bare α-Al2O3(0001), ordered monolayer of the carboxylic acid C12H25NO2 (R-COOH → RCOO* + H*, R = 11-aminoundecyl, H* on a surface anion), 3.41 molecules per nm², 2 per cell; optB88-vdW on rev-vdW-DF2 geometries (remark: not checked against measurements); SAM formation energy per molecule vs the unfunctionalized surface and gas-phase precursor (negative if exothermic) -3.77 eV
the aqueous cleavage of the Sc-O bond of Sc(OH)2(H2O)-OSi(OH)3 (a cluster model of a silicate of Sc) by HF2⁻, 3 further explicit waters, etchant at 1 mol/L, a path on which the metal first binds the new group; ωB97M-V/C-PCM//B3LYP-D4 (remark: this method missed its lab check; the change with temperature is unreliable; the metal has fewer neighbors than in many solids, so may react far more easily than its film; the metal may hold too few waters; ωB97M-V's barriers on metals are below measured ones; forms with a further bridge, which can be much lower, were left out); decadic logarithm of the Eyring–Polanyi rate per bond in s⁻¹ at 80 °C with etchant at 1 mol dm⁻³ 6.5
reaction Nb(CH3)3Cl2* + Si* -> Nb(CH3)3Cl* + SiCl* on silicon-terminated NbSi2(10-12) precovered with 13.7 Si/nm², 1.53 nm² cell; harmonic transition-state theory on optB88-vdW//rev-vdW-DF2 (remark: the same calculation in rev-vdW-DF2 missed its lab check on clean surfaces' barriers; an adsorbed state may be short-lived; a ligand has nearly left the adsorbed molecule; the surface itself rearranges; the layer has a lower arrangement that the search missed; may be too fast, as any rise to the separated fragments isn't counted); log10(kf/s⁻¹) at 200 °C, per site at unit coverages 1.9; log10(kf/s⁻¹) at 300 °C, per site at unit coverages 3.7; log10(kf/s⁻¹) at 400 °C, per site at unit coverages 5.0
gaseous TiCl3(Me-amd), name: trichloro(N,N'-dimethylacetamidinato)titanium; binary-encounter-Bethe (BEB) theory on G0W0 levels//ωB97X-D3(BJ) (remark: not checked against measurements); total electron ionization cross section at 70 eV 29.2 Å²; total electron ionization cross section at 100 eV 28.3 Å²; total electron ionization cross section at 200 eV 22.3 Å²; total electron ionization cross section at 500 eV 13.0 Å²; total electron ionization cross section at 1000 eV 7.88 Å²
bimolecular oxidative-addition reaction between Mo(C6H6)(CO)2(g) and CH3OH(g) producing MoH(C6H6)(CH3O)(CO)2(g); ωB97X-D3(BJ) (remark: the path may end in a higher isomer of the product); partial charge on the product's molybdenum atom (Hirshfeld scheme) 0.37 e
wurtzite GaN (P63mc), Cr on Ga's site, neutral, 3 unpaired electrons; PBEsol (partly with r2SCAN force constants) + T-matrix (remark: not checked against measurements; leaves out scattering by the defect's spin or reorientation; from a small supercell, whose images affect the defect strongly; the force constants are rough; sensitive to a small gap between the defect's levels); first (lowest) phonon-scattering resonance frequency, from phase shifts, whether sharp or broad 3.1 THz
clean (110) facet of NiAl, ordered monolayer of the thiol C11H24S (R-SH → RS* + ½ H2, R = undecyl), 3.46 molecules per nm², 2 per cell; r2SCAN+rVV10 on rev-vdW-DF2 geometries (remark: this kind of calculation missed its lab check; such changes were mostly too negative); work function change upon coating -1.16 eV
6-layer stack of BN in Ab Bc Ca Bc Ca Ab stacking, sites lettered from the bottom, anions in capitals; rev-vdW-DF2 with spin-orbit coupling (remark: not checked against measurements); valence band edge Ev(K) relative to the vacuum above the top surface -5.622 eV; layer-projected weight of the valence band maximum (VBM) on layer 1 from the bottom 100 %; layer-projected weight of the valence band maximum (VBM) on layer 2 from the bottom 0.00 %; layer-projected weight of the valence band maximum (VBM) on layer 3 from the bottom 0.00 %; layer-projected weight of the valence band maximum (VBM) on layer 4 from the bottom 0.00 %; layer-projected weight of the valence band maximum (VBM) on layer 5 from the bottom 0.00 %
α-cristobalite SiO2(101) surface with 4.9 single silanol groups/nm², reaction O-Zr(NEtMe)3* → O-Zr(NEtMe)(NMeCHMe)* + HNEtMe (hydrogen transfer between ligands; following O-H* + Zr(NEtMe)4 → O-Zr(NEtMe)3* + HNEtMe; the grafted Zr is bonded to one O and one OH of the surface), 1.63 nm² cell; HSE06-D3(BJ)//r2SCAN+rVV10 (remark: not checked against measurements); Ea 1.34 eV
Ge atom inserted into amorphous Ta4N5, relaxed from the largest voids, mean over sites; DFT (r2SCAN) (remark: this method missed its lab check; a learned potential made the glass; other atoms move most in some hops; an estimate, as the glass settled further at some sites; some hops end in hardly any well; single hops understate the barrier to diffusion); solution energy at the saddle point of the lowest-barrier hop, relative to bulk Ge 3.42 eV
an As vacancy near the interface of Al2O3 on In0.5Ga0.5As(110), 0.6 Å into the In0.5Ga0.5As from interface 1, the upper (110) face of In0.5Ga0.5As against Al2O3, at a site bonded to 1 Al + 2 Ga + 1 In; DFT (r2SCAN) (remark: one site in one model; the same calculation in HSE06 missed its lab check); effective correlation energy U for defect charge q = +2 -0.29 eV; effective correlation energy U for defect charge q = +1 0.88 eV
(0001)-oriented wurtzite-phase ZnO, surface-hydroxylated to 5.6 bridging OH groups/nm², C atom (bonded to O and 2 C, and to O of the surface) of intact adsorbed hexafluoroacetylacetone (enol), coverage 0.92 per nm²; r2SCAN ΔSCF on r2SCAN+rVV10 geometries (remark: not checked against measurements; the slab has an unscreened polarization field; a bond of the surface opens); ΔEB(C 1s) vs. C bonded to O and 2 C in Hhfac(g) (heavy-neighbor distances 1.31, 1.36 and 1.52 Å) -2.82 eV; initial-state part of the C 1s shift (relative to C bonded to O and 2 C in gaseous Hhfac, 1.31, 1.36 and 1.52 Å from its heavy neighbours) -1.77 eV; final-state (screening) part of the C 1s shift (relative to C bonded to O and 2 C in gaseous Hhfac, 1.31, 1.36 and 1.52 Å from its heavy neighbours) -1.05 eV
Ga3AlP4 (P-43m), interstitial Mo, an ordered alloy; DD-RSH-CAM (remark: a lower state may be missing; less sure for a partly filled d or f shell; this method missed its lab check); E(2+/1+) - E_VBM 0.60 eV; E_CBM - E(2+/1+) 1.77 eV; E(1+/0) - E_VBM 1.18 eV; E_CBM - E(1+/0) 1.19 eV
tetragonal ZrO2:Sr,Nb (P42/nmc, 6.25% Sr and 12.5% Nb relative to all cations), stress-free, one quasi-random Zr26Nb4Sr2O64 cell; r2SCAN+rVV10 (remark: the tetragonal cell is distorted, and is tetragonal only on average); cell volume normalized per cation site 34.64 Å3
Ru(10-10) with 1.1 F per nm² on its terrace, etch step *RuO + *F → RuOF(g) (the Ru is an adatom, and takes F from the terrace), 0.92 nm² cell; RPBE//r2SCAN+rVV10 (remark: not checked against measurements; its electronic state is in doubt; r2SCAN+rVV10's magnetism here may be an artefact; the product is barely a minimum); ΔEr for forming the adsorbed products, before they desorb 0.44 eV
bare (110) face of InAs, surface As atom (bonded to H and 3 In; 0.4 Å below the adsorbate-free surface's top heavy atom) beside the adsorbed product of the step H2O → OH* + H* (H2O dissociates at a bond to H), coverage 0.64 per nm²; HSE06 ΔSCF on r2SCAN+rVV10 geometries (remark: its lab check passed, but had no case like this; the product may have lower forms); As 3d5/2 core-level shift with respect to the substrate line 0.59 eV
reaction Si3H8* → SiH3SiHSiH3* + H* on Si-terminated IrSi(011) (axes b < a < c) precovered with 4.4 PF3 per nm², 1.57 nm² cell; RPBE//rev-vdW-DF2 (remark: an adsorbate has partly split); Ea of the reverse step, with the products adsorbed apart as the reference 1.66 eV
gallium antimonide (#216), primary knock-on antimony atom, bonded to 4 Ga, 144-atom cell at 0 K, kicked along [0.17 -1 0.01], 48° from pointing at a bonded neighbour, on a line that passes 1.8 Å from the Ga atom 4.8 Å ahead, one trajectory after a recoil of 15.7 eV; r2SCAN molecular dynamics; elapsed time t at peak PE 225.0 fs; PKA displacement at the potential energy maximum 4.22 Å; shortest Ga-Ga interatomic distance in the supercell during the trajectory 2.17 Å; minimum Ga–Sb distance reached in the cell 2.17 Å; shortest Sb-Sb interatomic distance in the supercell during the trajectory 2.45 Å
β-Si3N4(0001) (NH2: 6.0 nm⁻², NH: 6.0 nm⁻²), band of the antisymmetric N-H stretch of weakly hydrogen-bonded NH2 bonded to Hf and Si (one mode per cell) at the reacting site before the step N-HfCl2(NH2)* + NH3 → N-HfCl(NH2)2* + HCl (earlier: HfCl4 binds at N-H and loses Cl as HCl, then NH3 replaces the grafted group's Cl with NH2, releasing HCl), 1.5 nm² cell; DFT (PBEsol) (remark: such values missed their lab check in r2SCAN+rVV10); harmonic wavenumber 3486 1/cm
gas-phase reaction HfEt(OMe)3 → Hf(OMe)3 + Et; PBE0-D3(BJ) (remark: not checked against measurements); reaction entropy ΔSr (298 K, 1 bar) 191 J/(mol K)
ZnTe (F-43m) with Li on 6.25% of the Zn sites (1.1×10²¹ cm⁻³), periodic array of neutral dopants, at the undoped r2SCAN+rVV10 lattice, no spin-orbit coupling; TASK on r2SCAN geometries (remark: the same calculation in HSE06 missed its lab check); calculated host band gap change from the same number of free holes alone (jellium countercharge, no dopant atoms) 0.024 eV; absorption-edge blueshift for the pristine host with as many holes and a uniform compensating background 0.474 eV; conductivity effective mass of the undoped host with an equal hole concentration in jellium 0.542 m_e; unscreened Drude plasma frequency of the pure host with equivalent jellium-compensated hole doping 1.68 eV
monoclinic gallium(III) oxide, Hf_Ga–V_Ga pair, in its lowest form at each charge; DD-r2SCAN (remark: not checked against measurements); defect relaxation volume for q = 0 4.4 Å3
hexagonal lanthana, Sr_La–H_i pair, charge 0, C1 symmetry, local vibrational mode: the highest of 3, mainly a stretch of O-H; DFT (r2SCAN) (remark: rough, as the stretch pulls hard on its neighbours); harmonic wavenumber 3517 1/cm; wavenumber ν̃ in the harmonic approximation for ²H on the defect's H site 2564 1/cm; harmonic vibrational frequency with ¹⁸O substituted for ¹⁶O at an O site 0.97 Å from the defect H atom 3505 1/cm
a shorted capacitor of polar (Pca21) HfO2 (001) between Ti-ended TiN(111) electrodes, 8 cation planes thick, rock-salt TiN strained to fit the film, abrupt single-domain model, polarization counted from cubic fluorite, with 1 O added for each outermost cation at its top interface, polarized away from the top interface; PBEsol with a finer k-mesh on r2SCAN+rVV10 geometries (remark: not checked against measurements; includes any change in the interface's reconstruction); energy of the oxidized interface relative to the stoichiometric one (uncorrected, referenced to O2 at 0 K) -4.80 eV per O added